With a hydrogen-like model (on r2SCAN+rVV10's band mass), we obtain for Li at an interstitial site in monoclinic Sn2Te5 (C2/m) (remark: a hydrogen-like estimate) a donor depth below E_c of 0.00 eV and a deepest defect transition level, from the nearer of the VBM and CBM of 0.00 eV. Calculations on P on S's site in AgInS2 (Pna21) with r2SCAN, against HSE06's band edges yield a donor depth below E_c of 1.49 eV, a deepest defect transition level, from the nearer of the VBM and CBM of 0.58 eV and a dopant acceptor ionisation energy from the valence-band edge of 1.03 eV. Calculations on Ag at an interstitial site in rhombohedral AlS (R3m) with r2SCAN+rVV10, against HSE06's band edges yield a donor depth below E_c of 0.21 eV, an acceptor transition level relative to the valence band maximum of 2.01 eV and a deepest defect transition level, from the nearer of the VBM and CBM of 0.21 eV. With a hydrogen-like model (on r2SCAN+rVV10's band mass), we obtain for Li at an interstitial site in rhombohedral PbSnTe2 (R-3m) (remark: a hydrogen-like estimate) a donor depth below E_c of 0.00 eV and a deepest defect transition level, from the nearer of the VBM and CBM of 0.00 eV. With r2SCAN, against HSE06's band edges, we obtain for Cr on Sn's site in Ca2SnO4 (Pbam) a donor depth below E_c of 2.80 eV, an acceptor transition level relative to the valence band maximum of 2.75 eV and a deepest defect transition level, from the nearer of the VBM and CBM of 1.74 eV. With r2SCAN, against HSE06's band edges, we obtain for Pt at an interstitial site in rhombohedral Sc3IrO6 (R-3) a donor depth below E_c of 3.02 eV, an acceptor transition level relative to the valence band maximum of 1.62 eV and a deepest defect transition level, from the nearer of the VBM and CBM of 1.87 eV. With r2SCAN, against HSE06's band edges, we obtain for a Cr substitutional on Si in 8H-SiC (P63mc) a donor depth below E_c of 2.14 eV and a deepest defect transition level, from the nearer of the VBM and CBM of 0.52 eV. With r2SCAN, against HSE06's band edges, we obtain for Be at an interstitial site in triclinic CaSi2O5 (P-1) a donor depth below E_c of 1.91 eV and a deepest defect transition level, from the nearer of the VBM and CBM of 1.91 eV. With r2SCAN, against HSE06's band edges, we obtain for H at an interstitial site in cubic Ag3Ge5P6 (I-43m) a donor depth below E_c of 0.05 eV, a deepest defect transition level, from the nearer of the VBM and CBM of 0.05 eV, an acceptor transition level relative to the valence band maximum of 0.88 eV and a ΔE_form(H_i, q = +1) at the VBM of 0.90 eV. With r2SCAN, against HSE06's band edges, we obtain for C at an interstitial site in orthorhombic InAlN2 (Pmc21) a donor depth below E_c of 0.20 eV. With r2SCAN, against HSE06's band edges, we obtain for a Ni substitutional on B in monoclinic B4C (Cm) a donor depth below E_c of 3.11 eV, an acceptor transition level relative to the valence band maximum of 1.83 eV and a deepest defect transition level, from the nearer of the VBM and CBM of 1.83 eV. Calculations on Nb on Cu's site in Cu2ZnGeTeS3 (Cm) with r2SCAN, against HSE06's band edges yield a donor depth below E_c of 0.35 eV, an acceptor transition level relative to the valence band maximum of 0.78 eV, a deepest defect transition level, from the nearer of the VBM and CBM of 0.51 eV, a defect emission peak energy of 0.47 eV and a classical barrier for nonradiative carrier capture of 0.40 eV. With r2SCAN, against HSE06's band edges, we obtain for a B substitutional on Si in tetragonal MgZnSi2As4 (I-4) a donor depth below E_c of 1.77 eV, an acceptor transition level relative to the valence band maximum of 0.04 eV and a deepest defect transition level, from the nearer of the VBM and CBM of 0.04 eV. Calculations on Ag at an interstitial site in antiperovskite Sr3SbN with a hydrogen-like model (on r2SCAN's band mass) (remark: a hydrogen-like estimate) yield a donor depth below E_c of 0.01 eV and a deepest defect transition level, from the nearer of the VBM and CBM of 0.01 eV. Calculations on a Na substitutional on In in triclinic In4Sn3O12 (P-1) with r2SCAN, against HSE06's band edges yield a donor depth below E_c of 1.29 eV, an acceptor transition level relative to the valence band maximum of 1.49 eV and a deepest defect transition level, from the nearer of the VBM and CBM of 1.29 eV. Calculations on a H substitutional on S in tungstenite (WS2) (P63/mmc) with r2SCAN+rVV10, against HSE06's band edges yield a donor depth below E_c of 1.24 eV, an acceptor transition level relative to the valence band maximum of 1.01 eV and a deepest defect transition level, from the nearer of the VBM and CBM of 0.56 eV.